We ran r2SCAN+rVV10 on tetragonal HgCaF4 (P4/mmm) and found that its volumetric mass density is 6.41 g/cc, its energy above the convex hull of competing phases is 10 meV per atom and its cohesive energy (E_coh) is 4.05 eV atom⁻¹.